DFT results

We ran RPBE on Pd at the [12̄10](101̄1) STGB in hcp Ru (tilt axis [12̄10], boundary plane (101̄1)) (0.66 nm² per solute atom) (remark: the same calculation in r2SCAN missed its lab check) and found that its segregation energy from a substitutional site in bulk Ru (negative if bound) (most stable site) is -0.14 eV. We ran r²SCAN+rVV10//rev-vdW-DF2 on the reaction Ni(CH2CHCH2)(Cp)* → Ni(CH2CHCH)(Cp)* + H* on Si-terminated NiSi2(111) precovered with 15.6 Ni per nm² (1.15 nm² cell) (remark: the same calculation in rev-vdW-DF2 missed its lab check on clean surfaces' barriers) and found that its activation barrier from the adsorbed reactant is 1.05 eV and its energy of the transition state relative to the gas-phase reactant is -1.77 eV.